[GGA-PBE] Sc3InAlN5 (R3m), +2% strain along [1-100], no Poisson relaxation: ⟨dNN⟩ = 2.226 angstrom, d_min(Sc–first shell) = 2.240 angstrom, maximum first-shell Sc–neighbour separation r_max = 2.287 angstrom
[GGA-PBE] ordered Si0.75Ge0.25O2 (Pmm2), at the lattice parameters of SnSi3O8: ⟨dNN⟩ = 1.830 angstrom, avg. NN distance at the Ge site (6 neighbors) = 1.928 angstrom
[GGA-PBEsol] TiVSe2Te2, two-dimensional (2D) nanosheet, under an in-plane biaxial strain of -2%: ⟨dNN⟩ = 2.546 angstrom, thickness t measured between outermost atomic centres = 3.389 angstrom, d_min(Ti–first shell) = 2.479 angstrom, maximum first-shell Ti–neighbour separation r_max = 2.755 angstrom
[GGA-PBE] Sn2GeSeTe2 (P-3m1), +3.6% shear strain between [0001] and [1-100]: ⟨dNN⟩ = 2.979 angstrom, d_min(Te–first shell) = 2.982 angstrom, maximum first-shell Te–neighbour separation r_max = 3.204 angstrom
[GGA-PBEsol] CoCl2, two-dimensional (2D) nanosheet (remark: doubtful: the cells may be in different spin or electronic states, so their differences needn't come from the stated change): ⟨dNN⟩ = 2.381 angstrom, thickness t measured between outermost atomic centres = 2.692 angstrom, length of lattice vector a = 3.403 angstrom, avg. NN distance at the Co site (6 neighbors) = 2.381 angstrom
[GGA-PBEsol] SiO2 (P1), (001) in-plane biaxial strain of -3.6%, no out-of-plane cell relaxation: ⟨dNN⟩ = 1.615 angstrom, d_min(Si–first shell) = 1.602 angstrom, maximum first-shell Si–neighbour separation r_max = 1.642 angstrom
[PBE+D3(BJ)] Cd2AsPTe6 (Cm), on the lattice of Cd2SbPTe6: ⟨dNN⟩ = 2.622 angstrom, avg. NN distance at the As site (5 neighbors) = 2.826 angstrom
[GGA-PBEsol] Ga2AlP3 (P3m1), +2% uniaxial strain along [0001], other dimensions held: ⟨dNN⟩ = 2.370 angstrom, d_min(Al–first shell) = 2.371 angstrom, maximum first-shell Al–neighbour separation r_max = 2.398 angstrom
[PBE+D3(BJ)] Sn4S3Se3Te2 (P3m1), at the lattice parameters of Mo4S3Se3Te2: ⟨dNN⟩ = 2.689 angstrom, avg. NN distance at the Sn site (6 neighbors) = 2.784 angstrom
[GGA-PBE] 2H-SiC (P63mc), +1% biaxial strain in the (0001) plane, other dimensions held: ⟨dNN⟩ = 1.908 angstrom, d_min(C–first shell) = 1.908 angstrom, maximum first-shell C–neighbour separation r_max = 1.912 angstrom
[GGA-PBEsol] InGa5P3Sb3 (Cm), on the lattice of InGa5As3Sb3: ⟨dNN⟩ = 2.494 angstrom, avg. NN distance at the P site (4 neighbors) = 2.485 angstrom
[GGA-PBEsol] ordered GaP0.5Sb0.5 (R3m), at the lattice parameters of Ga2AsSb: ⟨dNN⟩ = 2.490 angstrom, avg. NN distance at the P site (4 neighbors) = 2.482 angstrom
[GGA-PBEsol] Fe3Co4Pt (Cmmm), +2.4% strain along [001], no Poisson relaxation: ⟨dNN⟩ = 2.451 angstrom, d_min(Pt–first shell) = 2.483 angstrom, maximum first-shell Pt–neighbour separation r_max = 2.718 angstrom
[GGA-PBE] CuZn2ScSe4 (I-42m), (001) in-plane biaxial strain of -3%, no out-of-plane cell relaxation: ⟨dNN⟩ = 2.427 angstrom, d_min(Zn–first shell) = 2.436 angstrom, maximum first-shell Zn–neighbour separation r_max = 2.436 angstrom
[GGA-PBE] TiPdSi2 (Pmn2_1), +3% strain along [100], no Poisson relaxation: ⟨dNN⟩ = 2.571 angstrom, d_min(Ti–first shell) = 2.617 angstrom, maximum first-shell Ti–neighbour separation r_max = 3.392 angstrom
[GGA-PBEsol] Bi2Te2Se, two-dimensional (2D) nanosheet, under an in-plane biaxial strain of +2%: ⟨dNN⟩ = 3.055 angstrom, thickness t measured between outermost atomic centres = 7.049 angstrom, d_min(Bi–first shell) = 3.046 angstrom, maximum first-shell Bi–neighbour separation r_max = 3.088 angstrom
[PBE+D3(BJ)] VPtTe4 (P2/m), under +2.25% shear between [100] and [010]: ⟨dNN⟩ = 2.690 angstrom, d_min(V–first shell) = 2.691 angstrom, maximum first-shell V–neighbour separation r_max = 2.725 angstrom
[GGA-PBEsol] SnPt2Se6, two-dimensional (2D) nanosheet, under an in-plane biaxial strain of +0.5%: ⟨dNN⟩ = 2.523 angstrom, thickness t measured between outermost atomic centres = 2.995 angstrom, d_min(Se–first shell) = 2.496 angstrom, maximum first-shell Se–neighbour separation r_max = 2.706 angstrom
[GGA-PBE] AuCu3Sn4 (P-3m1), under +1.2% shear between [11-20] and [1-100]: ⟨dNN⟩ = 2.653 angstrom, d_min(Au–first shell) = 2.708 angstrom, maximum first-shell Au–neighbour separation r_max = 2.865 angstrom
[GGA-PBEsol] GeSSe, two-dimensional (2D) nanosheet, under an in-plane biaxial strain of -0.8%: ⟨dNN⟩ = 2.454 angstrom, thickness t measured between outermost atomic centres = 2.924 angstrom, d_min(S–first shell) = 2.420 angstrom, maximum first-shell S–neighbour separation r_max = 2.420 angstrom
[r²SCAN] TiWRuAl2 (I4mm), +2% strain along [100], no Poisson relaxation: ⟨dNN⟩ = 2.650 angstrom, d_min(W–first shell) = 2.685 angstrom, maximum first-shell W–neighbour separation r_max = 3.197 angstrom
[r²SCAN] ordered W0.375Mo0.625N (P-3m1), (0001) in-plane biaxial strain of -3%, no out-of-plane cell relaxation: ⟨dNN⟩ = 2.124 angstrom, d_min(W–first shell) = 2.098 angstrom, maximum first-shell W–neighbour separation r_max = 2.181 angstrom
[GGA-PBEsol] HfZrO3S (Pmm2), at the lattice parameters of HfZrO3Se: ⟨dNN⟩ = 2.097 angstrom, avg. NN distance at the S site (2 neighbors) = 2.426 angstrom
[GGA-PBE] LuPrSn6 (P4/mmm), (001) in-plane biaxial strain of +1.6%, no out-of-plane cell relaxation: ⟨dNN⟩ = 3.338 angstrom, d_min(Sn–first shell) = 3.317 angstrom, maximum first-shell Sn–neighbour separation r_max = 3.407 angstrom